Crystal & System & Method & Remark & Result \\
\hline
dissociation of adsorbed CH$_{2}$CH into adsorbed CH$_{2}$C and H on Ru(0001) & - & harmonic transition-state theory on RPBE//rev-vdW-DF2 & - & decadic logarithm of the forward rate coefficient in s⁻¹ at 200 °C 12.7; decadic logarithm of the forward rate coefficient in s⁻¹ at 300 °C 12.8; decadic logarithm of the forward rate coefficient in s⁻¹ at 400 °C 12.8; lg(k$_{rev}$/s⁻¹) at 300 °C, site-normalised, unit coverages 7.8 \\
bond-breaking step MoO$_{2}$Cl$_{2}$* → MoO$_{2}$Cl* + chlorine adatom on molybdenum (110) with a preadsorbed CH$_{3}$ density of 7.1 nm⁻² & periodic surface cell of 1.12 square nanometres & harmonic transition-state theory on r²SCAN+rVV10//rev-vdW-DF2 & the same calculation in rev-vdW-DF2 missed its lab check on clean surfaces' barriers; the layer rearranges into a higher form than its reference, and a lower one may exist; may be too fast, as any rise to the separated fragments isn't counted & decadic logarithm of the forward rate coefficient in s⁻¹ at 200 °C 10.8; decadic logarithm of the forward rate coefficient in s⁻¹ at 300 °C 11.1; decadic logarithm of the forward rate coefficient in s⁻¹ at 400 °C 11.4; log10 of the reactive uptake coefficient at 300 °C, excluding site blocking by the layer 0.0 \\